Calculated properties

Compound, Symmetry, Method, Mean Bader atomic volume of scandium [Å³], Mean Bader atomic volume of platinum [Å³], Mean Bader atomic volume of indium [Å³]
In5Pt3Sc2, No. 36, r2SCAN, 12.4, 26.5, 20.1